Computed values

crystal  space group  functional  epitaxial strain on AlN(0001) at the optimal symmetry-conserving lattice match [%]  minimal coincident interface area (MCIA) with AlN(0001) at 2% tolerance [Å²]  lattice mismatch strain with AlN(0001) for the best simple match that retains symmetry [%]  lattice mismatch strain with the AlN(0001) substrate at the best simple match [%]
rhombohedral Ta3WC3  R3m  r2SCAN  0.6  8  0.6  0.6
trigonal V6C5  P3112  r2SCAN  5.9  159  5.9  5.9
Hf2V2C3  R-3m  r2SCAN  0.8  8  0.8  0.8